Calculated properties

[DFT-HSE06] o-HfO2 (Pca2_1), F_O–Sc_Hf pair, charge +1, spin 1/2, on the O site with 3 Hf at a mean 2.10 Å, about C1 symmetry, nucleus: O with 2 Hf at 2.14 to 2.24 Å and 1 Sc at 2.27 Å, with the most spin (remark: a lower, rearranged state exists; the electron may be partly the host's own): isotropic ¹⁷O HFCC = -47.8 MHz, anisotropic part b of the ¹⁷O hyperfine interaction (A∥ = a_iso + 2b) = -121 MHz, ¹⁷O NQCC = -13.6 MHz, EFG asymmetry parameter η = 0.07, ∫(ρ↑ − ρ↓) dV over the atom's Voronoi cell = 0.803 electrons, local s-channel spin population (PAW-sphere projection) = 0.012 electrons
[DFT-HSE06] monoclinic ZrO2 (P21/c), N on O's site next to Sc on Zr's site, charge -1, spin 1/2, on the O site with 4 Zr at a mean 2.21 Å, about C1 symmetry, nucleus: O with 3 Zr at 2.05 to 2.18 Å, 2.83 Å from the atom with the most spin (remark: this charge is never the stable one): isotropic ¹⁷O HFCC = -7.32 MHz, anisotropic part b of the ¹⁷O hyperfine interaction (A∥ = a_iso + 2b) = -4.78 MHz, ¹⁷O NQCC = -0.62 MHz, EFG asymmetry parameter η = 0.48, ∫(ρ↑ − ρ↓) dV over the atom's Voronoi cell = 0.028 electrons, local s-channel spin population (PAW-sphere projection) = 0.001 electrons
[r2SCAN on HSE06 geometries] theta-Al2O3, Hf_Al–Si_Al pair, charge +1, spin 1/2, on the Al site with 4 O at a mean 1.77 Å and the Al site with 6 O at a mean 1.93 Å, about Cs symmetry, nucleus: O with 2 Al at 1.76 to 1.81 Å and 1 Hf at 2.04 Å, 2.04 Å from the atom with the most spin, mean of 2 alike (remark: this charge is never the stable one; in a test radical the isotropic part was over 25% off the all-electron value): isotropic ¹⁷O HFCC = -35.5 MHz, anisotropic part b of the ¹⁷O hyperfine interaction (A∥ = a_iso + 2b) = -8.34 MHz